Computed values

| crystal | space group | lab value | method | remark | result |
|---|---|---|---|---|---|
| Y4Co4Ga | C2/m | - | r²SCAN | the magnetic order is undecided | maximum local magnetic moment 1.39 Bohr magnetons; magnetization 0.22 T; magnitude of the spin polarization at the Fermi level 3 %; energetic preference for ferromagnetism over the lowest-lying alternative ordering 0.0 meV per magnetic atom |
| Sr₂NiRh₂ | Cmce, orthorhombic | - | r²SCAN | the magnetic order is undecided | maximum local magnetic moment 0.72 Bohr magnetons; magnetization 0.00 T; magnitude of the spin polarization at the Fermi level 0.00 %; energetic preference for ferromagnetism over the lowest-lying alternative ordering -4 meV per magnetic atom |
| MgCrF₆ | R3̄, rhombohedral | - | r²SCAN+U | - | maximum local magnetic moment 1.64 Bohr magnetons; magnetization 0.24 T; energetic preference for ferromagnetism over the lowest-lying alternative ordering 1 meV per magnetic atom |
| MnAl2Te4 | I-42m | - | r²SCAN+rVV10 | - | maximum local magnetic moment 4.35 Bohr magnetons; magnetization 0.00 T; energetic preference for ferromagnetism over the lowest-lying alternative ordering -8 meV per magnetic atom |
| Ti₁₅VO₂₄ | P1, triclinic | - | HSE | - | maximum local magnetic moment 2.05 Bohr magnetons; magnetization 0.03 T |
| MgFeCr₄O₈ | F4̄3m, cubic | - | r²SCAN+U | the magnetic order is undecided | maximum local magnetic moment 3.31 Bohr magnetons; magnetization 0.16 T |
| CaMo₂O₄ | Fd3̄m, cubic | - | r²SCAN+U | - | maximum local magnetic moment 1.77 Bohr magnetons; magnetization 0.00 T; energetic preference for ferromagnetism over the lowest-lying alternative ordering -81 meV per magnetic atom |
| Er2Re3Co | P63/mmc | - | r²SCAN | 4f moments left out | maximum local magnetic moment 1.56 Bohr magnetons; magnetization 0.00 T; magnitude of the spin polarization at the Fermi level 0.00 %; energetic preference for ferromagnetism over the lowest-lying alternative ordering -54 meV per magnetic atom |
| CuFeO₃ | R3̄, rhombohedral | - | r²SCAN+U | - | maximum local magnetic moment 3.82 Bohr magnetons; magnetization 0.72 T; energetic preference for ferromagnetism over the lowest-lying alternative ordering -259 meV per magnetic atom |
| ordered Hf₀.₅Zr₀.₅Mn₂ | P6₃mc, hexagonal | - | r²SCAN | - | maximum local magnetic moment 3.30 Bohr magnetons; magnetization 0.00 T; magnitude of the spin polarization at the Fermi level 0.00 %; energetic preference for ferromagnetism over the lowest-lying alternative ordering -173 meV per magnetic atom |
| L12 Co₃Pt | - | Co3Pt (phase not stated): saturation magnetisation = 1.382 T (chemically ordered) | r²SCAN | - | maximum local magnetic moment 2.12 Bohr magnetons; magnetization 1.52 T; magnitude of the spin polarization at the Fermi level 67 %; energetic preference for ferromagnetism over the lowest-lying alternative ordering 165 meV per magnetic atom |
| ZrWO₄ | P2/c, monoclinic | - | r²SCAN | - | maximum local magnetic moment 0.78 Bohr magnetons; magnetization 0.00 T; energetic preference for ferromagnetism over the lowest-lying alternative ordering -6 meV per magnetic atom |